We ran r2SCAN meta-GGA on Zr2N2Te (space group P6_3/mmc) and found that its formation energy is -1.65 eV per atom.

When Rb5Ce2GdS8 (space group Cm) is calculated with r²SCAN+rVV10, the bulk modulus is 38 GPa.

When Ba2YMoO6 (space group C2/m) is calculated with r²SCAN+U, the net magnetic moment is 0.00 μB per atom.

When CsMgSiTe3 (space group P-31m) is calculated with r²SCAN with spin-orbit coupling, the share of Rashba's pattern in the conduction edge's spins in r2SCAN is 0.00 % and the valley splitting of the valence edge in r2SCAN is 0.000 meV.

When KZr2N3 (space group I4/mmm) is calculated with HSE06 hybrid DFT, the calculated least direct gap is 2.17 eV and the calculated band gap with spin-orbit coupling is 2.14 eV.

We ran r2SCAN meta-GGA on AcIrSe3 (space group Pnma) and found that its shear modulus is 40 GPa and its Young's modulus is 104 GPa.

When Ca2Be19N14 (space group P1) is calculated with r²SCANh, the density is 2.89 g/cm³ and the energy above competing phases is 82 meV/atom.

When CaO is calculated with r²SCAN+rVV10, the formation energy is -3.29 eV per atom. In experiments on it, the formation enthalpy is -635.09 kJ/mol (lime, 298 K, calorimetry).